Computed values

Zr (space group P63/mmc), H migration by the interstitial mechanism, at the highest saddle for diffusion in three dimensions, H next to 3 Zr by DFT (r2SCAN) (remark: rough, from a coarse k-mesh) -> relaxation volume ΔV_rel 4.1 Å3
ZnInGaO4 (indium gallium zinc oxide) (space group R3m, no. 160), Sb at the In position by DFT (r2SCAN) -> r_min(Sb–O), charge state q = +2 2.02 Å, off-centre displacement of the Sb atom at charge +2 0.01 Å
an isolated pair of neutral As and Y atoms, lowest electronic state found, relative to the separate atoms by scalar-relativistic LDA (remark: not checked against measurements) -> interaction energy at a separation of 0.3 Å 8202.2 eV, interaction energy at a separation of 0.35 Å 5539.1 eV, interaction energy at a separation of 0.4 Å 3834.5 eV, interaction energy at a separation of 0.45 Å 2741.0 eV, interaction energy at a separation of 0.5 Å 2029.6 eV, interaction energy at a separation of 0.6 Å 1103.8 eV
gas-phase reaction Ru(chd)(CO)2 + Si(CH3)(OSiH3)3 → Ru(Si(OSiH3)3)(CH3)(chd)(CO)2, second reactant: a molecular model of a methyl; surface modeled: a low-k organosilicate; chd: 1,3-cyclohexadiene by ωB97X-D3(BJ) -> activation entropy at 298 K and 1 bar relative to the separated reactants on the singlet surface -217.3 J/(mol K), change in zero-point energy on going from the free reactants to the singlet transition state 4.1 kJ mol⁻¹